First-principles data

compound & symmetry & case & method & work function [eV] \\
\hline
Ti8PdZn3 & P4/mmm & (100) surface, ending in half a plane of Ti4Zn2 over Ti4PdZn & r²SCAN & 3.32 \\
Eu2Rh5B4 & Fmmm & (010) surface, Eu2Rh-terminated, with 2 B beneath & r²SCAN & 3.20 \\
Zr6InSn & P-6m2 & (10-11) surface, ending in ZrSn over ZrIn & r²SCAN & 3.86 \\
Li2AuSn2 & I41/amd & (101) surface, Sn-terminated, with Li beneath & r²SCAN & 3.73 \\
HfAu4Zn & C2/m & (100) surface, Au-terminated, with Au and HfZn beneath & r²SCAN & 4.96 \\
CsEuS2 & R-3m & (0001) surface, ending in half a plane of Cs over S & r²SCAN+rVV10 & 1.82 \\
Sr3In11 & Immm & (100) surface, Sr3In11-terminated, with Sr3In11 beneath & r²SCAN & 3.71 \\
MnNi4Ga3 & R-3m & (0001) surface, Ga-terminated, with Ni beneath & r²SCAN & 4.43 \\
SrRh2 & Fd-3m & (110) surface, ending in SrRh over Rh & r²SCAN & 2.88 \\
PuIn3 & Pm-3m & (110) surface, terminated by a half-occupied layer of PuIn, with 2 In beneath & r²SCAN & 3.39 \\
Co3Ga2Al & P4/mmm & (100) surface, Ga2Al-terminated, with 3 Co beneath & r²SCAN & 3.88 \\
Cu3TaTe3Se & R3m & (0001) surface, ending in 3 Cu over Se & r²SCAN+rVV10 & 5.55 \\
La2Fe2O7 & Fd-3m & (331) surface, terminated by 2 O, with O, LaFe3, O, 2 O, 2 O and La3FeO2 beneath & r²SCAN & 4.60 \\
Fe3Co & Immm & (101) surface, Fe-terminated, with Co beneath & r²SCAN & 3.74 \\
Sr2MgAu4Al3 & P-4m2 & (001) surface, ending in Au over MgAl & r²SCAN & 4.42 \\
Cr2GeS4 & Fd-3m & (110) surface, terminated by a half-occupied layer of S, with Cr beneath & r²SCAN & 4.53 \\
La3Pd5Si & Imma & (011) surface, terminated by a half-occupied layer of Pd, with LaPd2 beneath & r²SCAN & 3.49 \\
TaNi3Pt4 & I4/mmm & (101) surface, Ni-terminated, with Pt, Ni, Pt and Ni beneath & r²SCAN & 4.63 \\
Ta3SiN4 & Pm-3m & (310) surface, TaSiN2-terminated, with Ta2N2 beneath & r²SCAN & 3.80 \\
PtHg4 & Im-3m & (211) surface, ending in 2 Hg over PtHg2 & r²SCAN & 4.12 \\
RhGe & Pnma & (101) surface, Ge-terminated, with Ge and 2 Rh beneath & r²SCAN & 4.86 \\
VRh2Zn & Pmmm & (010) surface, ending in Zn over V & r²SCAN & 3.48 \\
LaOs4B4 & P42/n & (110) surface, B-terminated, with Os beneath & r²SCAN & 5.24 \\
TaRu3 & Pm-3m & (110) surface, terminated by 2 Ru, with TaRu beneath & r²SCAN & 4.33 \\